Calculated properties

## Ni in place of one Co atom 0.7 Å below the Si-terminated CoSi2(111) surface
RPBE on rescaled rev-vdW-DF2 geometries results
remark: the same calculation in rev-vdW-DF2 missed its lab check on pure metals; the thin clean slab is slightly more stable with its upper planes slid
substitution energy (Ni taken from ferromagnetic solid Ni, Co returned to ferromagnetic solid Co): -0.12 eV
segregation energy relative to the equivalent site 3.8 Å below the surface (negative if this site is favored): -0.13 eV

## amorphous indium-gallium oxide (3:1 In:Ga), O atom (bonded to 4 In at 2.12 to 2.35 Å), defect-free, quenched sample 1
r2SCAN with semicore states results
remark: such values missed their lab check; a learned potential made the glass; the sign means little, as η is near 1
¹⁷O C_Q: 1.86 MHz